We ran r²SCAN on NaLiBa5CaN2 (space group Amm2) (remark: doubtful: it includes the strain energy of another functional's geometry) and found that its E_form is -0.36 eV/atom.